DFT results

[B3LYP-D4/C-PCM] third transition state (TS3) in the aqueous cleavage of the Si-N bond of SiF3-NHCH3, a cluster model of SiCN, by F⁻, 3 further explicit waters, etchant at 1 mol/L, associative path; at this point: 3 H transfers: length of the Si–N bond to the leaving group = 1.851 Å, imaginary frequency magnitude = 826 cm^-1
[B3LYP-D4/C-PCM] transition state no. 3 for nucleophilic F⁻ cleavage of the Si-N bond in the silicon nitride cluster model Si(NH2)2(OH)-NH2, in water, 3 further explicit waters, etchant at 1 mol/L, associative path; at this point: H transfer: length of the Si–N bond to the leaving group = 1.759 Å, imaginary frequency magnitude = 540 cm^-1
[ωB97X-D3(BJ)] reactant complex of the gas-phase ligand exchange Cu(iPr-amd) + SiH2I2 → CuI + SiH2IN(C(CH3)(NCH(CH3)2))(CH(CH3)2), singlet; iPr-amd: N,N'-diisopropylacetamidinate: separation of the silicon and nitrogen atoms between which the reaction forms a bond = 3.78 Å, Mayer bond order of the new Si–N bond made by the reaction = 0.03
[ωB97X-D3(BJ)] the transition state of the gas-phase ligand exchange Hf(N(CH3)2)3Cp + Si2H6 → HfH(N(CH3)2)2Cp + CH3N(CH3)SiH2SiH3, singlet path: Si-N distance (forming bond) = 2.48 Å, forming-bond Si-N Mayer BO = 0.18